DFT results

[r²SCAN molecular dynamics] initially bare Cu(111), then modified (added S: 4.6 per nm²), recoil ejection of S from the surface, kick along the outward normal to the S atom, which has 3 S-Cu bonds to the surface and is outermost, 0.66 nm² cell at 0 K, one trajectory after a recoil of 4.938 eV: atomic-sphere magnetic moment of the S at t = 9.9 fs = 0.00 μ_B, atomic-sphere magnetic moment of the S at t = 22.65 fs = 0.00 μ_B, atomic-sphere magnetic moment of the S at t = 41.25 fs = 0.83 μ_B, atomic-sphere magnetic moment of the S at t = 66.42 fs = 0.92 μ_B, atomic-sphere magnetic moment of the S at t = 108.89 fs = 1.04 μ_B